First-principles data

formula  symmetry  functional  surface energy [J/m²]
K3SbSe3 (111) surface  P213, cubic  r²SCAN+rVV10  0.4